Calculated properties

Task: estimate the SevenNet-l3i5 (machine-learned potential) result for SbAlPAs (space group R3m).
Answer: average volume per atom 28.0 Å³ per atom